DFT results

Crystal  Space group  System  Theory  Remark  Result
InAlS2  C2/c  -  PBEsol  -  lowest optical phonon at the zone centre (negative if imaginary) 25.07 cm⁻¹
orthorhombic MgCd3SeTe3  #25  -  r²SCAN  -  lowest optical phonon at the zone centre (negative if imaginary) 32.55 cm⁻¹; mean electronic relative permittivity 6.601; long-wavelength refractive index (mean over directions) 2.569
cubic Ba2GaVO6  #225  -  PET-MAD-S 1.6 (machine-learned potential)  -  lowest optical phonon at the zone centre (negative if imaginary) 109.4 cm⁻¹
trigonal Cu2Pt3  #164  -  EAM (force field)  -  lowest optical phonon at the zone centre (negative if imaginary) 75.40 cm⁻¹
rhombohedral CdHg2Zn2Se5  #160  biaxial ε∥ = +2.4%, (0001) plane  PBEsol  -  lowest optical phonon at the zone centre (negative if imaginary) 19.23 cm⁻¹
GaB4As3PSb  P1  -2.4% uniaxial strain along [100], other dimensions held  PBEsol  -  lowest optical phonon at the zone centre (negative if imaginary) 144.2 cm⁻¹; mean electronic relative permittivity 11.39; long-wavelength refractive index (mean over directions) 3.375
tetragonal Ti2VSi2  #127  [110] axis strained by +1%, remaining dimensions unchanged  HSE06  -  lowest optical phonon at the zone centre (negative if imaginary) 139.9 cm⁻¹
tetragonal V6WMo  #123  -  PET-OMAD-S (machine-learned potential)  -  lowest optical phonon at the zone centre (negative if imaginary) 119.0 cm⁻¹
orthorhombic In3Al2P4Sb  #44  -  r²SCAN  -  lowest optical phonon at the zone centre (negative if imaginary) 45.98 cm⁻¹
trigonal TaNb5S6  #162  biaxial ε∥ = +3%, (0001) plane  r²SCAN  -  lowest optical phonon at the zone centre (negative if imaginary) 57.28 cm⁻¹
beta-PbO2  #136  biaxial ε∥ = +1.5%, (110) plane  LDA  -  lowest optical phonon at the zone centre (negative if imaginary) 51.22 cm⁻¹
hexagonal CaTe  #194  -  CHGNet 0.3.0 (machine-learned potential)  -  lowest optical phonon at the zone centre (negative if imaginary) 49.80 cm⁻¹
rhombohedral CuZn5  #155  -  HSE06  -  lowest optical phonon at the zone centre (negative if imaginary) 93.50 cm⁻¹
TiCuB  Cmcm  -1.5% biaxial strain in the (001) plane  MACE-MPA-0 (machine-learned potential)  -  lowest optical phonon at the zone centre (negative if imaginary) 144.0 cm⁻¹
zircon-type LuAsO4  -  6 GPa  PBEsol  -  lowest optical phonon at the zone centre (negative if imaginary) 34.78 cm⁻¹; mean electronic relative permittivity 3.751; long-wavelength refractive index (mean over directions) 1.937; birefringence (extraordinary less ordinary index) 0.125
tetragonal Al4AuCu  #97  -  PET-MAD-S 1.6 (machine-learned potential)  -  lowest optical phonon at the zone centre (negative if imaginary) 107.0 cm⁻¹
tetragonal CoPdZn2N  #123  -  PBEsol  -  lowest optical phonon at the zone centre (negative if imaginary) 70.30 cm⁻¹
tetragonal Zr6Zn2AlIn3  #107  using the Ti6Zn2AlIn3 cell parameters  PET-OMAD-S (machine-learned potential)  -  lowest optical phonon at the zone centre (negative if imaginary) 101.5 cm⁻¹
orthorhombic VS  #62  biaxial ε∥ = -0.5%, (001) plane  CHGNet 0.3.0 (machine-learned potential)  -  lowest optical phonon at the zone centre (negative if imaginary) 118.4 cm⁻¹
L12 VPd3  -  -  HSE06  not the ground state; doubtful  lowest optical phonon at the zone centre (negative if imaginary) 127.2 cm⁻¹
tetragonal Ta4N3  #139  [001] axis strained by +2.4%, remaining dimensions unchanged  r²SCAN  -  lowest optical phonon at the zone centre (negative if imaginary) 18.01 cm⁻¹
Hg2SiGePAs3  P1  -  PBEsol  -  lowest optical phonon at the zone centre (negative if imaginary) 27.84 cm⁻¹
tetragonal CuAl3As2Se2  #115  -  PBEsol  -  lowest optical phonon at the zone centre (negative if imaginary) 56.37 cm⁻¹
trigonal Ni2AuSn2  #156  -  HSE12  -  lowest optical phonon at the zone centre (negative if imaginary) 69.27 cm⁻¹
TiZrZn2  P4/mmm  -  SevenNet-0 (machine-learned potential)  -  lowest optical phonon at the zone centre (negative if imaginary) 122.8 cm⁻¹
hexagonal Ca4Ta2O9  #176  -  r²SCAN  -  lowest optical phonon at the zone centre (negative if imaginary) -77.60 cm⁻¹; mean electronic relative permittivity 3.509; long-wavelength refractive index (mean over directions) 1.873; birefringence (extraordinary less ordinary index) -0.118
Cu2HgSnSe2Te2  Fmm2  -  PBEsol  -  lowest optical phonon at the zone centre (negative if imaginary) 33.58 cm⁻¹
orthorhombic Ag2In  #63  +1.5% (001) biaxial strain, out-of-plane dimension fixed  HSE06  -  lowest optical phonon at the zone centre (negative if imaginary) 57.39 cm⁻¹
orthorhombic SiS2  #33  biaxial ε∥ = +1.5%, (001) plane  PET-OMAD-S (machine-learned potential)  -  lowest optical phonon at the zone centre (negative if imaginary) 81.62 cm⁻¹
monoclinic Mg2ScPd2  #12  -  PET-MAD-S 1.6 (machine-learned potential)  -  lowest optical phonon at the zone centre (negative if imaginary) 78.53 cm⁻¹
orthorhombic Sn3Si7  #44  -  PET-MAD-S 1.6 (machine-learned potential)  -  lowest optical phonon at the zone centre (negative if imaginary) 50.58 cm⁻¹
NiAu2Sn2  P-6m2  -  PBEsol  -  lowest optical phonon at the zone centre (negative if imaginary) 32.36 cm⁻¹